Calculated properties

BEEF-vdW predicts that a neutral vacancy on the Pd sublattice in Sc-Pd-Cu compound ScPdCu in Cmcm (36-atom cell) has an average DOS within approximately ±0.4 eV of the Fermi level of 0.696 states/eV per atom.